First-principles data

[optB88-vdW on rev-vdW-DF2 geometries] bare Ir(111) substrate, ordered monolayer of the phosphonic acid C12H27O3P (R-PO(OH)2 → RPO3H* + ½ H2, R = dodecyl), 1-molecule cell, 3.93 molecules/nm² (remark: this kind of calculation missed its lab check; such changes were mostly too negative; noisy by about 0.05 eV): change in work function on coating = -2.03 eV
[HSE06] interstitial F in amorphous In-Ga-Zn-O with an In:Ga:Zn atomic ratio of 4:1:1, site where it relaxes to a fluoride ion in charge state -1, F coordinated to two In atoms at 2.19 and 2.25 Å, E_F at the CBM, relative to ½F2 (remark: a learned potential made the glass; not checked against measurements; one site in one model; includes a lasting rearrangement of the glass): formation energy (charge -1) = -2.77 eV
[ωB97X-D3(BJ)] gaseous Te(tBu)F⁺, doublet, cation of: (tert-butyl)fluorotellurium: Hirshfeld charge on the Te atom = 0.83 e, Hirshfeld charge on the tert-butyl ligand = 0.30 e, Hirshfeld charge on the F atom = -0.13 e, Hirshfeld spin population on the Te atom = 0.86, Hirshfeld spin population on the tert-butyl ligand = 0.06, Hirshfeld spin population on the F atom = 0.07
[HSE06] In4AsP3 (space group #215), N in an interstitial position, ordered phase of the alloy (remark: a lower state may be missing; this method missed its lab check on levels): emission width at 300 K (electron capture at charge +1) = 0.30 eV
[HSE06 (partly with r2SCAN force constants) + T-matrix and Boltzmann transport] diamond-cubic Ge (space group #227), Te substitutional, 1E20 defects/cc, defect charge +2, free-carrier scattering off (remark: the same calculation in r2SCAN missed its lab check on dopants that give free carriers; from a small supercell, whose images affect the defect strongly): lattice thermal conductivity at 300 K (free paths limited by boundaries to 20 nm) = 7.35 W/(m K), lattice thermal conductivity at 300 K (free paths limited by boundaries to 100 nm) = 14.8 W/(m K), lattice thermal conductivity at 300 K (free paths limited by boundaries to 1000 nm) = 26.1 W/(m K)
[r2SCAN+rVV10//rev-vdW-DF2] Ti(NH)Br3* dissociation into TiBr3* and NH* on the N/Ti-terminated TiN(100) surface (remark: this method puts whole depositions too far uphill): reaction energy (each species adsorbed separately) = 1.97 eV
[DD-PBE0 on HSE06 geometries] wurtzite AlN, As dopant on an Al site, charge -3, spin 1/2, about C1 symmetry, nucleus: Al with 4 N at 1.87 to 1.95 Å and 1 As at 2.52 Å, 2.52 Å from the atom with the most spin (remark: this charge is never the stable one; the isotropic part lacks core polarization): isotropic ²⁷Al hyperfine coupling a = 26.8 MHz, axial ²⁷Al hyperfine coupling b (A∥ = a + 2b) = 8.79 MHz
[transition-state theory on ωB97M-V//r2SCAN+rVV10 (no better than guessing on published processes)] hydrogen-terminated silicon (100) (2×1, one hydrogen per dimer atom) compared to amorphous SiO2 with 4.1 OH groups per square nanometer, initial uptake of tricarbonyl(trimethylenemethane)ruthenium with no inhibitor, precursor pressure at the surface 10 Pa (remark: r2SCAN+rVV10 missed its lab check on sticking probabilities; first steps on ideal surfaces, not a film's selectivity; one patch of a glass that a learned potential made; the limits are for a further step that takes 1 s or no time; the reference surface relaxed to a lower form; the slab has a lower form; this approach missed its lab check on selectivity; uptake on H-terminated Si is rough): lower limit of log10 of the uptake rate on H-terminated Si over that on SiO2 (350 °C) = -6.3, upper limit of log10 of the uptake rate on H-terminated Si over that on SiO2 (350 °C) = -3.5
[transition-state theory with Eckart tunneling on ωB97M-V//ωB97X-D3(BJ)] gas-phase protolytic ligand exchange between MoCl4 and HN(CH3)2 forming Mo(N(CH3)2)Cl3 and HCl (remark: this method missed its lab check on rates): log10 of the reaction probability per collision (100 °C, high-pressure limit) = -9.0, log10 of the reaction probability per collision (200 °C, high-pressure limit) = -8.1, log10 of the reaction probability per collision (300 °C, high-pressure limit) = -7.4, log10 of the reaction probability per collision (400 °C, high-pressure limit) = -6.9
[rev-vdW-DF2//r2SCAN+rVV10] hydroxylated m-HfO2(-111) with 2.3 terminal and 2.3 bridging OH groups per nm², reaction O-H* + O-Hf(C5H5)(NMe2)2* → (O)2Hf(C5H5)(NMe2)* + HNMe2 (later ligand exchange; following O-H* + HfCp(NMe2)3 → O-Hf(C5H5)(NMe2)2* + HNMe2; the grafted Hf is bonded to two O of the surface), 1.31 nm² surface cell (remark: r2SCAN+rVV10 missed its lab check on barriers; a higher saddle may lie on the way): activation barrier = 0.79 eV, reverse barrier (from the adsorbed products) = 0.53 eV, overall barrier (largest rise from any state to a later one, desorption included) = 0.79 eV
[ωB97M-V//ωB97X-D3(BJ)] anion fragmentation (Sc(SiH3)3⁻ → Sc(SiH3)2 + SiH3⁻, gas phase) (remark: not checked against measurements): dissociation energy at 0 K = 2.96 eV
[HSE06-D3(BJ)//r2SCAN+rVV10] amorphous Si3N4 surface with 4.3 NH2 nm⁻² and 4.3 NH nm⁻², reaction Mo(CO)6 → Mo(CO)5* + CO at a full inhibitor layer of CF3COOH (bound by CF3COOH + NH2* → C2O2F3* + NH3; 3.4 per nm²), 1.16 nm² supercell (remark: not checked against measurements; from a constrained structure, not a true saddle; its edge-sharing tetrahedra may be unusually reactive; one patch of a glass that a learned potential made; the slab has a lower form): transition-state energy (relative to the separated reactants) = 1.51 eV, activation barrier (from the adsorbed state) = 1.99 eV, shift of the transition-state energy by the inhibitor (inhibited less uninhibited surface, each at its best site) = 1.02 eV
[rev-vdW-DF2//r2SCAN+rVV10] initially bare Al(110), after adsorbing 1.1 S per nm², removal of one surface atom as Al(g), 0.90 nm² cell (remark: not checked against measurements; an upper bound): removal energy (at the easiest site found, with any ligands taken from the surface) = 3.55 eV
[optB88-vdW//PBE0-D3(BJ)] gas-phase reaction AlH2(CH3CH(CH3)O) → AlH(CH3CH(CH3)O) + H (remark: not checked against measurements): reaction enthalpy at 298 K = 343.2 kJ/mol
[harmonic transition-state theory on r2SCAN+rVV10//rev-vdW-DF2] BH2I(a) → BHI(a) + H(a) on the Mo(321) facet (remark: the same calculation in rev-vdW-DF2 missed its lab check on barriers): log10 of the forward rate constant in s⁻¹ (200 °C) = 7.0, log10 of the forward rate constant in s⁻¹ (300 °C) = 8.1, log10 of the forward rate constant in s⁻¹ (400 °C) = 8.9, log10 of the backward rate constant in s⁻¹ (300 °C, per site at unit coverages) = 8.1, log10 of the reaction probability per collision from the gas (300 °C) = 0.0
[r²SCAN] added oxygen atom in amorphous W4N, in one cell, at the highest saddle of the easiest endless path, with nearby atoms W 2.00, W 2.00, W 2.10, W 2.11 Å away (remark: a learned potential made the glass): Bader charge of O = -1.29 e, rough partial volume of O = 8.3 Å³, largest displacement of a host atom (one of W) = 0.45 Å
[r²SCAN] Mo3Si (space group Pm-3n), O trapped at a vacancy of Si, O next to 4 Mo, one Mo atom moved from its own site to a site of Si, including the vacancy's formation, O taken from O2 gas, removed Si referred to the pure element (remark: not checked against measurements): solution energy (without zero-point energy) = 2.11 eV, solution energy (with zero-point energy) = 2.15 eV
[r2SCAN on r2SCAN+rVV10 geometries] hydrogenated amorphous silicon nitride (SiN:H) with 20% H (modelled as Si44N62H26), reaction Si-H + HBr → Si-Br + H2 of one molecule with one Si-H bond, mean over 3 typical bonds (remark: the same calculation in r2SCAN+rVV10 missed its lab check on reaction energies; the glass is a bond-switching model; many such bonds gave no path): reaction energy (from the free gas and the empty glass, with the by-product removed to the gas, negative if favourable) = 0.31 eV
[ωB97M-V without VV10//ωB97X-D3(BJ)] gaseous GaCl2, name: gallium dichloride (remark: not checked against measurements): mean static electronic polarizability = 9.04 Å³
[PBE0-D3(BJ)//ωB97X-D3(BJ)] EI fragmentation CF3SF5 + e⁻ → [CF3]⁺ + SF5 + 2e⁻ (gas phase), parent molecule: trifluoromethylsulfur pentafluoride (remark: not checked against measurements): thermochemical threshold energy at 0 K = 11.61 eV
[binary-encounter-Bethe (BEB) theory on Hartree-Fock orbitals with an ωB97M-V threshold] gaseous Te(OH), name: hydroxotellurium (remark: not checked against measurements): total electron-impact ionization cross section at 10 eV = 0.360 Å², total electron-impact ionization cross section at 12 eV = 1.09 Å², total electron-impact ionization cross section at 15 eV = 2.06 Å², total electron-impact ionization cross section at 20 eV = 3.53 Å², total electron-impact ionization cross section at 30 eV = 5.39 Å², total electron-impact ionization cross section at 50 eV = 6.61 Å²
[CCSD(T)//ωB97X-D3(BJ)] appearance of Ga⁺ from gas-phase GaCl under electron impact (co-products: Cl + 2 e⁻) (remark: not checked against measurements): thermochemical threshold energy at 0 K = 10.69 eV
[CCSD(T)//ωB97X-D3(BJ)] electron-induced heterolytic cleavage HfF2 → HfF⁺ + F⁻ in the gas phase (remark: not checked against measurements; the spin-orbit correction may lower a closed shell slightly too much): thermochemical threshold energy at 0 K = 10.68 eV
[harmonic transition-state theory on rev-vdW-DF2] reaction SiH2OC(CH3)(CHC(CH3)(O))* → acac* + SiH2* on Sc/Si-terminated ScSi(010) (axes c < a < b), acac: acetylacetonate (remark: this method missed its lab check on barriers; the program warned about an electronic state): log10 of the forward rate constant in s⁻¹ (200 °C) = 9.6, log10 of the forward rate constant in s⁻¹ (300 °C) = 10.3, log10 of the forward rate constant in s⁻¹ (400 °C) = 10.7, log10 of the backward rate constant in s⁻¹ (300 °C, per site at unit coverages) = 5.0